Calculated properties

We ran r2SCAN on Rh on Zn's site in zinc-blende ZnS in F-43m and found that its nearest-neighbor Rh-S distance (charge state -1) is 2.37 Å and its Δr(Rh) from the lattice site, q = -1 is 0.28 Å.